| Crystal | Symmetry | System | Method | Remark | Result |
|---|---|---|---|---|---|
| hexagonal Ti4ZnInN2 | P-6m2 | - | r²SCAN+D3(BJ) | - | average DOS within approximately ±0.4 eV of the Fermi level 0.436 states/eV per atom |
| tetragonal ScV2Ga4 | I4/mmm | Ga_Sc[0] defect, periodic cell with 28 atoms | PBEsol+DMFT | - | maximum long-time d-shell magnetic moment in the paramagnetic phase 0.395 μB; maximum equal-time d-shell moment 1.947 μB |
| tetragonal BaZn3Ga4 | P4/mmm | Cd_Ga defect, 1 out of 16 | r2SCAN | - | energy of substitution 0.34 eV |
| Sn3Si4C3 | P1 | - | HSE06 | - | average DOS within approximately ±0.4 eV of the Fermi level 0.152 states/eV per atom |
| triclinic MgAu8Ga2 | P-1 | V_Ga[0] defect, 33-atom simulation cell, with respect to the elemental phases | r2SCAN | - | formation energy 0.46 eV |
| rhombohedral CaTlTeI | R3m | two-dimensional structure, 3 layers thick | HSE06 | doubtful | vacuum work function 6.33 eV |
| trigonal Hf3ZrBi2P2 | P3m1 | - | PBEsol | - | average DOS within approximately ±0.4 eV of the Fermi level 0.328 states/eV per atom; Voigt–Reuss–Hill shear modulus 68.02 GPa; polycrystalline Young's modulus (Hill) 171.8 GPa; elastic constant C11 179.8 GPa; elastic constant C12 79.00 GPa; elastic constant C13 94.36 GPa |
| cubic KRbCoF6 | F-43m | - | PBEsol | - | average DOS within approximately ±0.4 eV of the Fermi level 0.476 states/eV per atom; spin polarisation of the electronic states near the Fermi level -94.45 %; largest atomic spin magnetic moment 0.801 μB |
| monoclinic W2SnS5Te | Cm | two-dimensional structure, 1L | rVV10 | doubtful | ionization energy 5.90 eV |
| orthorhombic In3P2Sb(110) | Cmc2_1 | 12.7 Å thick | HSE06 | - | electron affinity (EA) 3.80 eV |
| orthorhombic MoVSe4 | Pmma | v_Mo[0] defect, 24-atom simulation cell, with respect to the elemental phases | TM | doubtful: it includes the strain energy of another functional's geometry | formation energy 3.88 eV |
| monoclinic Nb2Sn3S7Se3 | Cm | two-dimensional structure, 1L | rVV10 | - | formation energy per atom -0.55 eV/atom |
| orthorhombic ZnGa2SnN4 | Pmm2 | - | r2SCAN | - | lattice parameter a 3.281 angstrom; b-axis lattice constant 6.549 angstrom; cell parameter along the c axis 4.634 angstrom |
| MgWRh2 | P4/mmm | (110) surface, 10.1 Å film | PET-OMat-S (machine-learned potential) | - | surface energy 2.04 J m⁻² |
| rhombohedral SbInSeTe2 | R3m | two-dimensional structure, 2 layers thick | rev-vdW-DF2 | doubtful | ionization energy 4.68 eV |
| Ga7AlP8 | Pm | neutral Ga vacancy (site 3 of 5), 32-atom cell, from the pure elements | PBEsol | doubtful | formation energy 4.40 eV |
| tetragonal ZrTi4(001) | I4/m | 8.3 Å thick | PBEsol | - | average DOS within approximately ±0.2 eV of the Fermi level 1.935 states/eV per atom |
| AgPbSeF | P4/nmm | - | optB88-vdW | doubtful: it includes the strain energy of another functional's geometry | formation energy per atom -1.15 eV/atom |
| hexagonal Ti3FeAl3Si2 | P-62m | - | r2SCAN | - | lattice parameter a 6.391 angstrom; cell parameter along the c axis 3.725 angstrom |
| rhombohedral Ta4Cr3C7 | R3 | F_C defect (site 3 of 3), with 7.14% fluorine | r²SCAN+rVV10 | - | average DOS within approximately ±0.4 eV of the Fermi level 0.254 states/eV per atom; spin polarisation of the electronic states near the Fermi level -0.51 %; net spin magnetic moment per cell 13.22 μB; largest atomic spin magnetic moment 2.276 μB |
| monoclinic Ti4Ta3NbC8 | C2/m | - | PET-OMat-S (machine-learned potential) | - | Voigt–Reuss–Hill shear modulus 179.2 GPa; polycrystalline Young's modulus (Hill) 440.8 GPa; νH 0.230 |
| YScO3 | R-3 | - | r2SCAN | - | lattice parameter a 5.542 angstrom; cell parameter along the c axis 14.71 angstrom |
| monoclinic La2Ag2O5 | C2/m | - | PBEsol | - | formation energy per atom -2.02 eV/atom |
| clinopyroxene CaZnGe2O6 | - | - | HSE06 | - | calculated lowest direct bandgap 4.690 eV |